compound & symmetry & system & theory & remark & result \\
\hline
antiferrodistortive strontium titanate & - & Mo$_\text{Ti}$, charge 0, spin 1, about C4h symmetry & DD-PBE0 on HSE06 geometries & some of the distortion may be the host's own & spin population summed over all Mo atoms 1.23 electrons; spin population summed over all O atoms 0.29 electrons; spin population summed over all Sr atoms 0.02 electrons; spin population summed over all Ti atoms 0.46 electrons \\
excess carbon atom in a-Ta$_{50}$N$_{32}$O$_{18}$ & - & single cell, most stable site, Ta neighbors at 2.18, 2.19, 2.21, 2.27, 2.27, 2.35 Å & r²SCAN & a most stable site has a host atom moved to another place, and a lower one may have been missed; a learned potential made the glass & vibrational frequency ν$_{min}$ of C (lowest of 3 modes, fixed host) 562 cm⁻¹; middle of the three C normal-mode frequencies in a rigid host 591 cm⁻¹; C vibrational frequency (frozen host, highest of three modes) 695 cm⁻¹ \\
a shorted capacitor of polar (Pca21) Hf0.5Zr0.5O2 (001) between Mo(110) electrodes & - & 8 cation planes thick, ordered alloy, bcc Mo strained to fit the film, abrupt single-domain model, polarization counted from cubic fluorite, with Sr in place of all the outermost cations and 1 O removed for each outermost cation at its top interface, polarized away from the top interface & PBEsol on r²SCAN+rVV10 geometries & not checked against measurements & out-of-plane electric field in the film (negative when opposite to the polarization) -3.9 MV/cm \\
shorted MIM capacitor with a wurtzite Al$_{0.67}$Sc$_{0.33}$N(0001) dielectric and Mo(110) electrodes & - & 8 cation planes thick, ordered alloy with zigzag chains of the rarer cation, bcc Mo strained to fit the film, abrupt single-domain model, with W in place of the metal of the electrode's first plane at its top interface, polarized away from the top interface, at the interface that the polarization points toward & r²SCAN+rVV10 & not checked against measurements & interlayer spacing between the last cation layer of the film and the first electrode layer 2.59 Å; electrode rumpling (first atomic layer) 0.43 Å; areal charge density σ of the nearer electrode half from Bader analysis -3.25 e/nm²; mean N Bader charge (outermost N sites of the film) -2.21 e; z(outermost N) − z(outermost cations) in the film (z pointing outward) -0.32 Å \\
diffusion of the pair of substitutional Ag and a vacancy on Si sites along the (112)[1-10] symmetric tilt grain boundary in C11b WSi2 & - & - & RPBE & not checked against measurements; may depend on the cell's width & E$_{m}$ along [1-10] 2.10 eV; minimum migration barrier over directions, relative to the bulk value 1.38 eV; migration barrier in the easiest direction minus the bulk's, plus the segregation energy -0.94 eV \\
bond-breaking step CH$_{3}$OH* → CH$_{3}$O* + H* on fluorine-precovered ruthenium (0001), 11.8 F nm⁻² & - & cell cross-section 1.02 nm^2 & rev-vdW-DF2 & not checked against measurements & reaction energy E$_{rxn}$, non-interacting separate adsorbates 0.85 eV \\
three-step Ti(CH$_{3}$)Cl$_{3}$/Al(N(CH$_{3}$)$_{2}$)3/H$_{2}$ thermal ALD process for Al$_{3}$Ti on Al-terminated Al$_{3}$Ti(110) & - & doses: 10 Pa for 2 s then 100 Pa for 10 s then 100 Pa for 10 s, with 5 s purges & a mean-field microkinetic model on rev-vdW-DF2 (worse than guessing on published processes) & this model missed its lab check; growth from the precursor alone may be false; the model has no sink for the precursor's carbon, so any that stays limits growth; saturation is unsure, as dense layers rebuild the surface; no growth of Al3Ti, with solid TiC favoured; that may be false, as this functional puts deposition too far uphill; not yet steady & net Ti GPC at 100 °C 0.058 atoms/nm² \\
Ti(N(CH3)2)2Cl2 adsorbed on Al-terminated γ-TiAl(110) precovered with 5.8 C2H5 per nm² & - & cell cross-section 1.37 nm^2 & rev-vdW-DF2 & the surface itself rearranges; may include a further rebuilding of the surface & net charge of the adsorbed species by Bader analysis 0.01 e; work-function difference between the surface with and without the adsorbate 0.34 eV; highest harmonic wavenumber of the adsorbate 3025 cm⁻¹ \\
sapphire (alumina) & - & F$_\text{O}$-Ca$_\text{Al}$ pair, charge -1, spin 1/2, about C1 symmetry, nucleus: O with 4 Al at 1.82 to 2.04 Å, 2.03 Å from the atom with the most spin & r²SCAN on HSE06 geometries & this charge is never the stable one; in a test radical the isotropic part was over 25% off the all-electron value & ¹⁷O A$_{iso}$ -155 MHz; axial component of the ¹⁷O hyperfine tensor, (A∥ − A$_{iso}$)/2 -10.6 MHz \\
Mg atom inserted into amorphous Ta$_{4}$N$_{5}$ & - & initially placed in the largest voids and relaxed, averaged over sites & RPBE on r²SCAN geometries & not checked against measurements; a learned potential made the glass; the glass settled further at some sites; an estimate, as the glass settled further at some sites & solution energy relative to bulk Mg 0.13 eV \\
CH$_{3}$C(C)CH$_{3}$* dissociation to CH$_{3}$C(C)CH$_{2}$* + H* on the RuAl(110) surface exposing both Al and Ru & - & - & harmonic transition-state theory on r²SCAN+rVV10//rev-vdW-DF2 & the same calculation in rev-vdW-DF2 missed its lab check on barriers; the slab's lower magnetic state isn't used & log10 of the forward rate coefficient in s⁻¹ at 200 °C 7.1; log10 of the forward rate coefficient in s⁻¹ at 300 °C 8.0; log10 of the forward rate coefficient in s⁻¹ at 400 °C 8.6; common logarithm of the rate constant of the back reaction in s⁻¹ per site, at 300 °C and unit coverages 3.9 \\
aqueous oxidation of the Si-B bond of SiH2(OH)-BH3⁻ (a cluster model of boron-doped silicon) by H2SO5 & - & 3 extra explicit H2O, preassociated etchant at 1 mol/L, multistep oxidation & ωB97M-V/C-PCM//B3LYP-D4 & this method missed its lab check & relative Gibbs energy of the post-reaction complex (25 °C, separated reactants as zero) -502.1 kJ mol⁻¹ \\
thermal ALD of Rh on Rh(100) from Rh(CH2CHCHCH2)Cp, then O3, then H2 & - & doses: 10 Pa for 2 s then 100 Pa for 10 s then 100 Pa for 10 s, with 5 s purges & a mean-field microkinetic model on rev-vdW-DF2 (worse than guessing on published processes) & this model missed its lab check; the precursor already loosens a ligand as it lands; the model has no sink for the precursor's carbon, so any that stays limits growth; saturation is unsure, as dense layers rebuild the surface; the precursor may go on decomposing, so the real window may end far lower; the film may be impure; the window has gaps & low-temperature edge of the ALD window for temperatures scanned from 50 to 400 °C 50 °C \\
zinc-blende ZnS & F-43m & Cl on S's site next to a vacancy of Zn, in its lowest form at each charge & r²SCAN & not checked against measurements & relaxation volume at charge -1, Fermi level at the top of the valence band -5.4 Å3; relaxation volume (charge state -1, electron reservoir at the CBM) -14.8 Å3; strain derivative of the defect formation energy, dE_f/dε, for biaxial tension in the (001) plane, q = -1, E$_{F}$ at the VBM 21 meV/%; formation energy strain slope, uniaxial tension ∥ [110], q = -1, E$_{F}$ − E$_{VBM}$ = 0 11 meV/% \\
HZO & Pc, #7 & H$_\text{i}$-Ti$_\text{Hf}$ pair, polar orthorhombic phase, Hf and Zr in alternate (001) planes, charge 0, spin 1/2, about C1 symmetry, nucleus: Ti with 7 O at 2.08 to 2.36 Å and 1 H at 2.30 Å, part of the defect and with the most spin & DD-PBE0 on HSE06 geometries & - & net spin within the atom's Voronoi cell 0.896 electrons \\
gaseous SiF3(StBu) & - & name: (tert-butanethiolato)trifluorosilane & CCSD(T)//ωB97X-D3(BJ) & not checked against measurements & vertical IE 9.91 eV; adiabatic ionization energy (AIE) 9.46 eV; electron affinity (adiabatic, anion in loosely held pieces) 0.89 eV; VDE of the anionic complex of weakly interacting fragments 3.68 eV \\
amorphous Ga-Zn oxide (Ga:Zn = 1:1) & - & O atom (neighbours Zn at 1.90 Å (which has 5 O), Zn at 1.94 Å (4 O), Zn at 1.95 Å (4 O)), defect-free, quenched sample 5, 1 eV broadening, energy scale calibrated to ZnO's measured peak & r²SCAN with a full core hole & not checked against measurements; a learned potential made the glass & oxygen K-edge photoabsorption cross section at peak 1 of 3 1.09 Mb; σ$_{abs}$ at O K-edge peak 2 of 3 0.65 Mb; O K-edge XAS peak height (absolute cross section, 3rd of 3 peaks) 0.48 Mb \\
Sn interstitial in hydrogenated amorphous silicon carbonitride (a-SiCN:H, 21 at.% H) & - & charge state +1, E$_{F}$ at midgap, averaged over the lowest-energy site of each cell & HSE06 on r²SCAN geometries & not checked against measurements; the glass is a bond-switching model; the guest binds to a flaw of the glass in some cells; the glass settled further in some cells; charge or spin leaves the guest in some cells & solution energy relative to a free tin atom -0.51 eV \\
GaAlAs2 (P-4m2) with Be on 12.5% of the Al sites (1.4×10²¹ cm⁻³) & - & ordered alloy, periodic array of neutral dopants, at the undoped r2SCAN lattice, no spin-orbit coupling & TASK on r²SCAN geometries & the same calculation in HSE06 missed its lab check & computed energy gap change of the dopant-free host with an equal number of holes in a homogeneous neutralizing background 0.029 eV; optical mass of the pristine host at the same hole density with compensating jellium 0.507 m0; unscreened plasma energy E$_{p}$ of the host crystal with the same hole density compensated by jellium instead of dopant ions 1.93 eV \\
diffusion of Ta along the Mo(110)–TiN(111) coincidence boundary, TiN being Ti-terminated & - & coincidence-site match of 14:13 surface cells, θ = 0.8°, TiN strain 0.2%, -2.7% & r²SCAN & this method missed its lab check; an idealized interface & activation energy for diffusion along [-111] (including any defect formation energy) 4.49 eV; activation energy for diffusion along [1-12] (including any defect formation energy) 4.49 eV; minimum activation energy over directions, referenced to bulk diffusion 0.01 eV; effective boundary activation energy with segregation, Q$_{gb}$ + E$_{seg}$, minus the bulk activation energy (lowest-Q direction) 0.09 eV \\
clean monoclinic HfO$_{2}$(-111) slab & - & C atom (bonded to O and W, and to O of the surface) of intact adsorbed W(CO)6, surface coverage 0.76 nm⁻² & HSE06 ΔSCF on r²SCAN+rVV10 geometries & its lab check passed, but had no case like this; less sure, as electrons probably drifted into a level that the hole pulls down & BE(C 1s) relative to E$_{vac}$ of the surface prior to adsorption (single-line experimental calibration) 292.60 eV \\
a-In–Ga–Zn–O with cation ratio In:Ga:Zn = 1:3:6 & - & O atom (bonded to 1 Ga and 3 Zn; 3.59 Å from the defect) at interstitial H (charge -1; as a hydroxyl; nearest metals Zn at 2.6 Å, Zn at 2.6 Å, Zn at 2.6 Å, Ga at 2.7 Å and Zn at 2.7 Å) & HSE06 on r²SCAN geometries & such values missed their lab check; a learned potential made the glass; metals trap two of the electrons, and in HSE06 such forms are almost never as stable as charge +1; includes a lasting rearrangement of the glass & ¹⁷O C_Q -2.04 MHz \\
gas-phase HI activation by Pt(CH$_{3}$)$_{2}$(CO)$_{2}$ through oxidative addition to yield PtH(CH$_{3}$)$_{2}$I(CO)$_{2}$ & - & - & ωB97M-V//ωB97X-D3(BJ) & this method missed its lab check on transition metals' reaction enthalpies; the path may end in a higher isomer of the product & enthalpy of reaction at 298 K -17.9 kJ mol⁻¹; Gibbs free energy of the products relative to the reactants at 100 °C and 1 bar 38.1 kJ mol⁻¹; Gibbs free energy of the products relative to the reactants at 200 °C and 1 bar 53.5 kJ mol⁻¹; Gibbs free energy of the products relative to the reactants at 300 °C and 1 bar 68.9 kJ mol⁻¹; Gibbs free energy of the products relative to the reactants at 400 °C and 1 bar 84.2 kJ mol⁻¹ \\
diamond cubic silicon & - & Se$_\text{Si}$-S$_\text{Si}$ pair, charge +1, spin 1/2, about C3v symmetry, nucleus: Si with 4 Si at 2.35 to 2.37 Å, 3.79 Å from the atom with the most spin, mean of 6 alike & HSE & probably depends on the cell's size; sensitive to the k-mesh; the isotropic part lacks core polarization & ²⁹Si isotropic hf coupling (A$_{xx}$ + A$_{yy}$ + A$_{zz}$)/3 -13.4 MHz; A$_{dip}$(²⁹Si) (A∥ = A$_{iso}$ + 2A_dip) -0.56 MHz \\